Computed values

gallium nitride, pair made of Sc substituting for Ga and a N self-interstitial, charge +2, spin 1/2, about Cs symmetry, nucleus: Ga with 4 N at 1.92 to 1.97 Å, 4.68 Å from the atom with the most spin, mean of 2 alike by DD-PBE0 on HSE06 geometries (remark: the sign means little, as η is near 1) => quadrupole coupling eQVzz/h of ⁶⁹Ga -10.0 MHz